Simulation summary

The strontium-germanium pair (SrZr–GeZr) in monoclinic ZrO$_{2}$ (charge -2, atom: Sr with 7 O at 2.30 to 2.54 Å, part of the defect) was studied in PBEsol ΔSCF on r2SCAN geometries (remark: such values missed their lab check, which had only other elements), where its Sr 3d core-level binding energy shift relative to substitutional Sr on the Zr site in charge state -2 equals 0.34 eV.